At the DFT-r2SCAN level, Ge1 Si1 Sn2(110) (I-42d, No. 122) shows a surface formation energy of 0.95 J/m².

At the HSE06+D3 level, B1 In1 S2 (I4/mcm, No. 140) shows an enthalpy of formation of -0.50 eV/atom.

According to r2SCAN with the gap of HSE06, with independent particles, Be5 N6 Si2 (C2/c, No. 15) has a largest principal static electronic refractive index n(0) of 2.06 and a Wemple–DiDomenico oscillator energy of 11.2 eV.

According to DFT-r2SCAN, Cd1 Cu2 Se4 Si1 (Pmn21, No. 31) has a magnetic moment per atom of 0.00 Bohr magnetons per atom.

At the DFT-r2SCAN level, V3NiB5 (Cmcm) shows a K0 of 284 GPa.

At the r2SCAN+U level, Cu3 O8 Ti3 (C2/m, No. 12) shows an enthalpy of formation of -2.33 eV/atom.

According to DFT-HSE06, BaZnOS (Cmcm) has a position of the strongest Raman peak (HSE06) of 189 cm-1, an absolute Raman efficiency of the dominant line above 50 cm⁻¹ at the HSE06 level of 92.6 10⁻⁹ per cm and steradian, a total Raman scattering efficiency above 50 cm⁻¹ (HSE06, LO modes excluded) of 230.0 10⁻⁹ per cm and steradian, an area of the dominant Raman line normalised to that of the whole spectrum, from the HSE06 hybrid functional of 40 % and a highest zone-centre vibrational wavenumber from HSE06, excluding the LO shift of 619 cm-1.

At the DFT-r2SCAN level, Bi2 In2 Pb2 Te1 (R-3m, No. 166) shows an Ep,mid/Ep,max of the three principal plasma energies of 1, a solar absorption efficiency of a flat surface of 28 %, a light transmittance τv of a layer of thickness 10 nm under daylight illumination of 11 %, a negative of the ratio of the real to the imaginary part of the permittivity at 350 nm of 2.14, a reflectance (350 nm) of 79 % and a reflectance contrast between polarisations at 350 nm of 0 points.

At the Boltzmann equation in r2SCAN+U level, FeSbO4 (Cmmm) (temperature: 300) (remark: without scattering by spins) shows a r2SCAN+U direction-averaged lattice thermal conductivity κL at 300 K of 29.2 W m⁻¹ K⁻¹, a lattice thermal conductivity along the least conductive direction at 300 K (BTE, r2SCAN+U) of 18.26 W m⁻¹ K⁻¹ and a lattice thermal conductivity anisotropy κ_max/κ_min at 300 K (r2SCAN+U, BTE) of 2.29.

According to DFT-r2SCAN, Bi4WO8Te (Pnc2) has an atomic volume of 16.3 Å³/atom.

At the r2SCAN+rVV10 level, Co1 K2 O8 Rb1 V2 (C2/m, No. 12) shows an enthalpy of formation of -2.30 eV/atom.

According to Boltzmann equation in the hybrid HSE06, B2 O3 (Pbcn, No. 60) (temperature: 300, grain: 1000) has a HSE06-BTE ⟨κl⟩ at 300 K of 89.68 W m⁻¹ K⁻¹, a phonon thermal conductivity κph in the direction where it is lowest, from the Boltzmann equation with HSE06 at 300 K of 86.35 W m⁻¹ K⁻¹, an anisotropy factor κ_lat(max)/κ_lat(min) at T = 300 K from the BTE with the HSE06 hybrid functional of 1.09, a mode-averaged relative phonon linewidth ⟨Γ/ω⟩ (HSE06 + BTE, 300 K) of 0.37 %, a relative coherence contribution to the lattice thermal conductivity at 300 K (BTE, HSE06) of 0.58 % and a HSE06 mean phonon thermal conductivity κph from the Boltzmann transport equation at 300 K and 1000 nm grain size of 68.36 W m⁻¹ K⁻¹. Experiment gives B2 O3 (amorphous) a thermal conductivity of 0.52 W/(m K) (298 K, hot-wire).